First-principles data

We ran GGA-PBEsol on the (11-20) surface of ZrCrCN (P3m1) (7.6 Å film) and found that its average distance from each atom to its closest neighbor is 1.948 angstrom, its slab thickness between the outermost nuclei is 6.198 angstrom and its minimum distance between any two atoms is 1.788 angstrom. We ran GGA-PBE on the (11-20) surface of trigonal Sn3CGe2 (P3m1, No. 156) (8.1 Å film) (remark: doubtful: it includes the strain energy of another functional's geometry) and found that its surface energy is 0.45 J m-2. When the (100) surface of orthorhombic ordered Ga0.5Al0.5As (Pmn21, No. 31) (6.1 Å film) is calculated with LDA (remark: doubtful: it includes the strain energy of another functional's geometry), the surface energy is 0.90 J m-2. When orthorhombic hafnium zirconium carbide (HfZrC) (Pmn21, No. 31) is calculated with LDA, the unit-cell edge length a is 3.318 angstrom, the unit-cell edge length b is 5.377 angstrom, the c-axis length is 5.375 angstrom, the crystallographic density D_x is 9.755 g/cm^3, the average distance from each atom to its closest neighbor is 2.253 angstrom and the minimum distance between any two atoms is 2.241 angstrom. When the (110) surface of FeCoPtNi (P4mm) (5.5 Å film) is calculated with GGA-PBE, the E_vac − E_F is 4.70 eV. When monoclinic tantalum manganese germanide (TaMnGe4) (C2/m, No. 12) is calculated with GGA-PBE, the electronic DOS in a window of about ±0.2 eV centered on the Fermi energy is 0.378 states/eV per atom, the spin polarization ratio near the Fermi energy is 5.92 % and the largest on-site spin moment is 1.242 μ_B. We ran HSE06@PBE on the (001) surface of baddeleyite-type HfO2 (7.8 Å film) and found that its electron affinity is 2.36 eV. Experimentally, HfO2 (phase not stated) has an electron affinity of 2.7 eV. We ran GGA-PBEsol on As substituting for S in Cd2SSe (R3m) (under -3% of biaxial strain in the (0001) plane ({111} on the underlying cubic axes), 14.3% As) and found that its computed widest band gap in the vicinity of the Fermi level is 0.486 eV and its computed gap between the highest occupied and lowest unoccupied levels is 0.000 eV. When monoclinic ordered AlAs0.25P0.75 (Pm, No. 6) is calculated with HSE, the computed E_gap is 1.02 eV. When monoclinic ordered Mg0.25Zn0.75O (Cm, No. 8) is calculated with SevenNet-0 (machine-learned potential), the E_form is -1.77 eV per atom. We ran GGA-PBEsol on a neutral Sn-on-Ti antisite in D019 Ti3Sn (P63/mmc) (24-atom cell) and found that its electronic DOS in a window of about ±0.4 eV centered on the Fermi energy is 1.135 states/eV per atom. We ran r²SCAN on neutral Pd(Ge) (next to 6 Ni and 2 Si) in monoclinic PdNi7Ge4Si4 (Pm, No. 6) (32-atom cell) and found that its electronic DOS in a window of about ±0.4 eV centered on the Fermi energy is 0.303 states/eV per atom.